First-principles data

1. the aqueous cleavage of the Ti-O bond of Ti(OH)3-OTi(OH)3 (a cluster model of TiO2) by H2PO4⁻, 3 further explicit waters, etchant at 1 mol/L, a path on which the metal first binds the new group: PBE0-D3(BJ)/SMD//B3LYP-D4 (remark: this method missed its lab check; the metal has fewer neighbors than in many solids, so may react far more easily than its film; the metal may hold too few waters; ωB97M-V's barriers on metals are below measured ones; forms with a further bridge, which can be much lower, were left out) maximum Gibbs energy rise from the reactants or any on- or off-path minimum to a later transition state at 25 °C 63.4 kJ mol⁻¹, log10 of the Eyring rate constant per bond (s⁻¹) at 25 °C and 1 M etchant 1.7